Within r²SCAN, LiAsCr$_{4}$O$_{8}$ (Imm2) is found to have a mean electron effective mass of 0.84 m_e.
Within GGA-PBE, Hg2ZnTe3 (C2) (+1% uniaxial strain along [100]) is found to have a mean electron effective mass of 0.23 m_e.
YLaSi$_{2}$O$_{7}$ (C2) was studied in GGA-PBEsol, where its mean electron effective mass equals 0.55 m_e.
Within r²SCAN, Ga$_{2}$AlN$_{3}$ (P3m1) (+3% biaxial strain in the (0001) plane) is found to have a mean electron effective mass of 0.20 m_e.
A freestanding sheet of Al$_{3}$Se$_{2}$S was studied in r2SCAN+D3(BJ) (remark: doubtful), where its mean electron effective mass equals 0.52 m_e.
Within AM05, ordered PbS$_{0.2}$Te$_{0.8}$ (I4/mmm) (+2% biaxial strain in the (001) plane) is found to have a mean electron effective mass of 0.19 m_e.
cubic RbPbBr3 (Pm-3m) (at 2 GPa) was studied in GGA-PBE, where its mean electron effective mass equals 0.19 m_e.
Within GGA-PBEsol, magnesium titanate (Pm$\bar{3}$m) is found to have a mean electron effective mass of 0.31 m_e.
Within LDA, Ba$_{2}$ZrTiO$_{6}$ (Fm$\bar{3}$m) is found to have a mean electron effective mass of 0.57 m_e.
hexagonal diamond silicon was studied in GGA-PBEsol (remark: doubtful: the gap is so narrow that the bands may be inverted), where its mean electron effective mass equals 0.27 m_e. When Si (phase not stated) is measured, the electron mass is 0.19 m_e (lowest value of the anisotropic mass).
Within GGA-PBEsol, KLaSn$_{2}$O$_{6}$ (P4/mmm) is found to have a mean electron effective mass of 0.21 m_e.
Within mBJ, ordered Cd$_{0.25}$Zn$_{0.75}$S (P3m1) (+3% biaxial strain in the (0001) plane) is found to have a mean electron effective mass of 0.29 m_e.
Within GGA-PBE, Na$_{2}$PtO$_{6}$ (R$\bar{3}$) (remark: doubtful) is found to have a mean electron effective mass of 0.91 m_e.
Li$_{6}$S$_{2}$ClI (P4/mmm) was studied in GGA-PBE (remark: doubtful), where its mean electron effective mass equals 0.39 m_e.
InGa$_{3}$Se$_{3}$S (P3m1) was studied in PBE+D3(BJ), where its mean electron effective mass equals 0.12 m_e.
Ge4STeSe2 (Pm) ((001) in-plane biaxial strain of -1.5%) was studied in GGA-PBEsol, where its mean electron effective mass equals 0.25 m_e.
Within GGA-PBE, yttrium niobate (I$\bar{4}$m2) (remark: doubtful) is found to have a mean electron effective mass of 0.47 m_e.
15R-SiC (R3m) (+2.4% biaxial strain in the (0001) plane) was studied in GGA-PBEsol, where its mean electron effective mass equals 0.34 m_e. In the lab, unstrained SiC (15R, R3m) shows an electron mass of 1 m_e.
Within rev-vdW-DF2, Ge4SSe3 (Pm) (remark: doubtful: the k-points may have missed a band edge, or a crossing of bands) is found to have a mean electron effective mass of 0.23 m_e.
Within GGA-PBEsol, RbCsPtI$_{6}$ (F$\bar{4}$3m) is found to have a mean electron effective mass of 0.30 m_e.
Li$_{6}$NBr$_{3}$ (I4/m) was studied in GGA-PBE, where its mean electron effective mass equals 0.35 m_e.
Within GGA-PBE, SrCaSn2O6 (P4/mmm) is found to have a mean electron effective mass of 0.19 m_e.
InGa$_{2}$N$_{3}$ (I$\bar{4}$m2) (+2% uniaxial strain along [001]) was studied in GGA-PBE, where its mean electron effective mass equals 0.06 m_e.
Cs$_{2}$SrV$_{4}$O$_{12}$ (P4/mmm) (+1.5% uniaxial strain along [001]) was studied in AM05, where its mean electron effective mass equals 2.29 m_e.